Simulation summary

Task: estimate the r²SCAN result for Hf₂MoZn₂(100) surface (Cmmm, orthorhombic) (7.3 Å thin film).
Answer: work function 3.74 eV